Calculated properties

When Pb₂ZrTiO₆ (I4mm, No. 107) is calculated with PBE, the calculated electronic band gap is 2.24 eV.